DFT results

| formula | symmetry | case | method | thermoelectric power at 600 K and a carrier density of 1e+18 cm⁻³ [uV/K] | thermoelectric power at 600 K and a carrier density of 1e+19 cm⁻³ [uV/K] | thermoelectric power at 600 K and a carrier density of 1e+20 cm⁻³ [uV/K] | thermoelectric power at 600 K and a carrier density of 1e+21 cm⁻³ [uV/K] |
|---|---|---|---|---|---|---|---|
| Rb2AgAsS4 | P-1 | n-type conduction | HSE06 + SOC | -548 | -353 | -184 | -75 |